First-principles data

SrCaAg₂, (110) thin film, ~11 Å thick, outermost Ca replaced by Y
functional: hybrid DFT (HSE06)
remark: doubtful
mean density of states in a window of roughly ±0.2 eV centred on EF: 0.641 states/eV per atom

Co2N (space group Pnnm)
functional: WC
remark: doubtful: the average over energy may be far from the value at the Fermi level itself, and can even change the other way
mean density of states in a window of roughly ±0.2 eV centred on EF: 0.860 states/eV per atom

HfSTe (space group No. 156), freestanding sheet, layer count 2
functional: TM
mean density of states in a window of roughly ±0.2 eV centred on EF: 0.196 states/eV per atom

Pd₂AuGa₂ (space group No. 127), (100) facet, 10.7 Å thin film
functional: DFT (r2SCAN)
remark: doubtful
mean density of states in a window of roughly ±0.2 eV centred on EF: 0.435 states/eV per atom

Sc₂InS (space group No. 166), (11-20) facet, 5.3 Å thin film
functional: HISS
mean density of states in a window of roughly ±0.2 eV centred on EF: 0.528 states/eV per atom

V₃PtN (space group No. 12), (100) facet, 17.6 Å thin film
functional: rev-vdW-DF2
mean density of states in a window of roughly ±0.2 eV centred on EF: 0.878 states/eV per atom

TiTaCN (space group No. 160), (11-20) facet, 4.6 Å thin film
functional: BEEF-vdW
mean density of states in a window of roughly ±0.2 eV centred on EF: 0.507 states/eV per atom

V₄InC₂Sb (space group No. 187), (11-20) facet, 6.1 Å thin film
functional: DFT (r2SCAN)
mean density of states in a window of roughly ±0.2 eV centred on EF: 0.790 states/eV per atom

NbPdSi (space group No. 62), (010) facet, 9.4 Å thin film
functional: r2SCAN+D3(BJ)-ATM
mean density of states in a window of roughly ±0.2 eV centred on EF: 0.699 states/eV per atom

HfTaGaC (space group No. 164)
functional: r2SCAN+SOC
mean density of states in a window of roughly ±0.2 eV centred on EF: 0.288 states/eV per atom

ZrTiTe₃ (space group No. 11)
functional: r2SCAN+SOC
mean density of states in a window of roughly ±0.2 eV centred on EF: 0.483 states/eV per atom

Ru₃PtAl₄ (space group No. 166), (11-20) facet, 6.3 Å thin film
functional: DFT (r2SCAN)
mean density of states in a window of roughly ±0.2 eV centred on EF: 0.617 states/eV per atom

Ag3SiTe4 (space group Pmn21), (010) surface, 7.6 Å film
functional: hybrid DFT (HSE06)
mean density of states in a window of roughly ±0.2 eV centred on EF: 0.254 states/eV per atom

WC-type TaN, (11-20) facet, 7.3 Å thin film
functional: optB88-vdW
mean density of states in a window of roughly ±0.2 eV centred on EF: 0.542 states/eV per atom

Pt7Ag5 (space group C2/m), (001) surface, 20.6 Å film
functional: DFT-PBEsol
mean density of states in a window of roughly ±0.2 eV centred on EF: 0.661 states/eV per atom

Cu2Ni3Ge2 (space group R-3m)
functional: optPBE-vdW
mean density of states in a window of roughly ±0.2 eV centred on EF: 0.458 states/eV per atom

NiCuAl (space group No. 63), (001) facet, 5.7 Å thin film
functional: HSE12s
remark: doubtful
mean density of states in a window of roughly ±0.2 eV centred on EF: 0.293 states/eV per atom

ScSnTe (space group No. 129), (101) facet, 11.1 Å thin film
functional: DFT (r2SCAN)
remark: doubtful
mean density of states in a window of roughly ±0.2 eV centred on EF: 0.332 states/eV per atom

ZrAuIn (space group No. 186), (11-20) facet, 11.4 Å thin film
functional: TM
mean density of states in a window of roughly ±0.2 eV centred on EF: 0.857 states/eV per atom

Mo₂CoNi₂Si₄ (space group No. 164), (10-10) facet, 13.0 Å thin film
functional: DFT (r2SCAN)
mean density of states in a window of roughly ±0.2 eV centred on EF: 0.699 states/eV per atom

ZrNi₄P₂ (space group No. 136), (001) facet, 3.5 Å thin film
functional: DFT (r2SCAN)
mean density of states in a window of roughly ±0.2 eV centred on EF: 0.782 states/eV per atom

ScOsGe (space group No. 189)
functional: mBEEF
mean density of states in a window of roughly ±0.2 eV centred on EF: 0.271 states/eV per atom

Pd₂InGa (space group No. 123), (110) facet, 6.5 Å thin film
functional: hybrid DFT (HSE06)
remark: doubtful
mean density of states in a window of roughly ±0.2 eV centred on EF: 0.513 states/eV per atom

YFePdSi2 (space group I-4m2), (100) surface, 5.9 Å film
functional: DFT-PBEsol
remark: doubtful
mean density of states in a window of roughly ±0.2 eV centred on EF: 0.866 states/eV per atom
degree of spin polarisation around EF: -25.18 %
maximum spin magnetic moment on a single atom: 1.710 μ_B